Calculations on Al–acac bond scission in Al(acac)(CH₃)* yielding Al(CH₃)* + acac* on Mo(111) (acac: acetylacetonate) with optB88-vdW//rev-vdW-DF2 (remark: the same calculation in rev-vdW-DF2 missed its lab check) yield an activation barrier from the adsorbed reactant of 1.52 eV.